NaPbMnCl6 in C2 | r2SCAN+U+rVV10 | mean electron mass: 2.50 m_e
Hg2InCl in Cmcm | r2SCAN+rVV10 | states at the Fermi level: 0.13 per eV per atom
cesium europium vanadium sulfide CsEuVS4 in P2_1/m, monoclinic | r2SCAN+rVV10 | mean electron mass: 2.70 m_e
lanthanum manganese carbide La2Mn2C3 in C2/m, monoclinic | r2SCAN | field gradient Vzz (La): 10.2 ×10²¹ V/m² | field gradient's asymmetry (La): 0.72 | quadrupole coupling size (La): 51.0 MHz | highest NQR line (La): 10.3 MHz | field gradient Vzz (Mn): -4.07 ×10²¹ V/m² | field gradient's asymmetry (Mn): 0.51
cesium sodium copper chloride Cs2NaCuCl6 in Fm-3m, cubic | HSE06 | theoretical least direct gap: 1.53 eV
CsHf2(AsO4)3 in R-3c | r2SCAN | energy above hull: 0.0 meV/atom | cohesive energy: 5.43 eV/atom | density: 5.15 g/cm³ | formation energy with spin-orbit coupling: -2.313 eV/atom
BiCdFO2 in P2_1/m, monoclinic | r2SCAN+rVV10 | hole density of states mass: 1.9 m_e | effective density of valence states at 300 K: 6.8e+19 per cm³ | distance to the next valence band: 0.00 eV
CsMgPS4 in P2_1/m, monoclinic | r2SCAN+rVV10 | hole mass (along b): 0.60 m_e | hole mass (along a): 11 m_e
intermetallic Cs4CdBi2 in R-3m, rhombohedral | r2SCAN+rVV10 | hole mass (in the ab plane): 1.5 m_e | hole mass (along c): 1.7 m_e
intermetallic HfZr2Ga in P4/mmm, tetragonal | r2SCAN | electrons per atom (filled shells, Hf 5d): 3.0 | band centre from the Fermi level (filled shells, Hf 5d): -1.60 eV | electrons per atom (filled shells, Zr 4d): 3.1 | band centre from the Fermi level (filled shells, Zr 4d): -1.60 eV | electrons per atom (filled shells, Ga 4s): 1.1 | band centre from the Fermi level (filled shells, Ga 4s): -6.91 eV
C22H22CoN8O6S2 in P-1, triclinic | r2SCAN+rVV10 | other spins edge below the valence band top: 0.18 eV | other spins edge above the conduction band bottom: 0.11 eV
HfCo4Rh in F-43m | r2SCAN | interband ε2 (3 eV): 20 | interband ε2 (5 eV): 10
NaGaH3 in P21/c | r2SCAN | hole mass (at 21° from [101]): 0.68 m_e | hole mass (along b): 1.1 m_e | hole mass (at 9° from [10−1]): 12 m_e
americium tantalum oxide AmTa2O7 in C2/m, monoclinic | r2SCAN | electrons per atom (filled shells, O 2p): 4.8 | band centre from the valence band top (filled shells, O 2p): -3.08 eV
cadmium protactinium oxide CdPa2O6 in Immm, orthorhombic | r2SCAN | electron mass (along c): 1.9 m_e | electron mass (along b): 3.1 m_e | electron mass (along a): 5.1 m_e
sodium chromium molybdenum fluoride NaCr2MoF8 in C2/m, monoclinic | r2SCAN+U | energy of formation: -2.8 eV/atom
intermetallic La2Cu3InSn4 in P-4m2, tetragonal | r2SCAN | electrons per atom (filled shells, Sn 5p): 3.0 | band centre from the Fermi level (filled shells, Sn 5p): -3.23 eV
intermetallic TmAgSn in P-62m, hexagonal | r2SCAN | shear modulus: 44.3 GPa | Young's modulus: 113 GPa | Poisson ratio: 0.27 | density: 9.61 g/cm³ | hydrostatic bulk modulus: 82.8 GPa | universal anisotropy index: 0.22
Cr3Li4O16V3W2 in P1, triclinic | r2SCAN+U | other spins edge below the valence band top: 0.42 eV | other spins edge above the conduction band bottom: 0.25 eV
C15H12N2O3 in P2_1, monoclinic | r2SCAN+rVV10 | elastic constant (C44): 5.8 GPa | elastic constant (C55): 5.5 GPa | elastic constant (C66): 6.6 GPa | elastic constant (C15): 1.4 GPa | elastic constant (C25): -0.2 GPa | elastic constant (C35): -0.9 GPa
manganese bismuth selenide Mn3Bi2Se2 in C2/m, monoclinic | r2SCAN | theoretical band gap with spin-orbit coupling: 0.00 eV
C10H12CuN8S2 in P21/c | r2SCAN+rVV10 | magnetisation: 0.033 T
Hf5MoRu4 in P4/mmm | r2SCAN | energy of formation: -0.7 eV/atom
BaIn11Ga in C2/m | r2SCAN | permittivity at 633 nm (ε1): -32 | permittivity at 633 nm (ε2): 23
intermetallic LaRu2Ga3 in P6/mmm, hexagonal, 99Ru nuclear gamma resonance (NGR) spectrum | r2SCAN | isomer shift against Ru metal (Ru): -0.50 mm/s | quadrupole coupling (Ru): 0.16 mm/s | field gradient Vzz (Ru): 2.10 ×10²¹ V/m² | field gradient's asymmetry (Ru): 0.00
Nb3Pd2Cu in P4/mmm | r2SCAN (remark: metallic, and in good metals electrons carry most of the heat) | bulk over shear modulus: 2.80 | longitudinal sound speed: 5.42 km/s | transverse sound speed: 2.66 km/s | mean sound speed: 2.99 km/s | Debye temperature: 356 K | minimum lattice thermal conductivity: 0.96 W/(m K)
YNi2IrB in P4/mmm | r2SCAN | sizes of spin moments (with spin-orbit coupling, Ni): 0.36 μB
zirconium titanium carbide ZrTi5C6 in C2/m, monoclinic | r2SCAN | states at the Fermi level per eV per atom of its element (Zr 4d): 0.090 | states at the Fermi level per eV per atom of its element (Ti 3d): 0.12 | states at the Fermi level per eV per atom of its element (C 2p): 0.14
intermetallic Zr6MoZn5 in Cmmm, orthorhombic | r2SCAN | mean Bader charge (Zr): 1.15 e | mean Bader charge (Mo): -1.45 e | mean Bader charge (Zn): -1.09 e
O6Se2Sn in Pa-3, cubic | r2SCAN | elastic constant (C11): 57.6 GPa | elastic constant (C12): 32.8 GPa | elastic constant (C44): 42.7 GPa
cesium sodium chromium hydride CsNa2CrH6 in Pnnm, orthorhombic | r2SCAN | electron density of states mass: 0.76 m_e | effective density of conduction states at 300 K: 1.7e+19 per cm³ | distance to the next conduction band of its spin: 0.13 eV | hole density of states mass: 36 m_e | effective density of valence states at 300 K: 5.4e+21 per cm³ | distance to the next valence band of its spin: 0.00 eV
Y2Ir3Pd2B4 in Fmmm | r2SCAN | interband ε2 (0.5 eV): 51 | interband ε2 (0.75 eV): 38 | interband ε2 (1 eV): 23 | interband ε2 (1.25 eV): 18 | interband ε2 (1.5 eV): 16 | interband ε2 (2 eV): 17